Computed values

Compound  Space group  Functional  Near-Fermi-level density of states (DOS, window half-width ≈ 0.4 eV) [states/eV per atom]
BaAg10Zn2  P-1, No. 2  GGA-PBEsol  0.328